formula  space group  system  theory  remark  formation enthalpy [eV]
orthorhombic MoTaHf2Si2  Pmn2_1  neutral V_{Hf} (9-fold site), 24-site supercell, all Δμ = 0 relative to the elemental phases  optB86b-vdW  doubtful: it includes the strain energy of another functional's geometry  4.95
ZnIn2SnO6  R3  neutral Zn-on-In antisite (site 1 of 2), 40-atom cell, from the pure elements  PBEsol  -  2.41
monoclinic Zn5MgSSe5  Pm  neutral Mg_{Zn} (site 4 of 5), 24-site supercell, all Δμ = 0 relative to the elemental phases  r²SCAN  -  -1.16
Nb3Cr  Fm-3m  neutral Nb-on-Cr antisite, 32-atom cell, Nb-rich  TM  -  0.20
tetragonal MnCr5Si2  P-4m2  neutral V_{Mn}, 32-site supercell, all Δμ = 0 relative to the elemental phases  HSE06  doubtful: it includes the strain energy of another functional's geometry  0.87
K2NiPbN6O12  Fm-3  neutral O vacancy, 44-atom cell, from the pure elements  vdW-DF-cx  doubtful: it includes the strain energy of another functional's geometry  2.34
trigonal HgCdSeTe  P3m1  neutral Te_{Cd} (next to 4 Se), 32-site supercell, all Δμ = 0 relative to the elemental phases  MACE-MPA-0 (machine-learned potential)  -  1.95
tetragonal Al5Fe  I4/mcm  neutral V_{Al} (2-fold site), 24-site supercell, μ_Al at the Al-rich limit  PET-OMat-S (machine-learned potential)  -  2.09
tetragonal Sn2InMg7  I4/mmm  neutral V_{Sn}, 30-site supercell, all Δμ = 0 relative to the elemental phases  MS0  doubtful: it includes the strain energy of another functional's geometry  1.80
SnGe6STe6  Cm  neutral Te vacancy (site 5 of 6), 42-atom cell, from the pure elements  optPBE-vdW  doubtful: it includes the strain energy of another functional's geometry  1.87
monoclinic Al4GaB3N8  Cm  neutral V_{N} (site 3 of 8), 32-site supercell, all Δμ = 0 relative to the elemental phases  SOGGA11  doubtful: it includes the strain energy of another functional's geometry  4.29
rhombohedral Y8NSe3S3  R-3m  neutral V_{Se}, 30-site supercell, all Δμ = 0 relative to the elemental phases  r2SCAN+SOC  doubtful: it includes the strain energy of another functional's geometry  4.28
triclinic MoSiC2  P1  neutral V_{Si} (site 1 of 3), 24-site supercell, all Δμ = 0 relative to the elemental phases  LDA  doubtful: it includes the strain energy of another functional's geometry  5.34
KLuO2  P63/mmc  neutral Lu vacancy, 32-atom cell, from the pure elements  r²SCAN  -  13.17
monoclinic Mn2Y3Ge7  P2/m  neutral Ge_{Mn}, 24-site supercell, all Δμ = 0 relative to the elemental phases  PET-OMat-S (machine-learned potential)  -  1.91
monoclinic Nb2AlScO8  Cm  neutral Nb_{i}, 36-site supercell, all Δμ = 0 relative to the elemental phases  optB88-vdW  doubtful: it includes the strain energy of another functional's geometry  1.92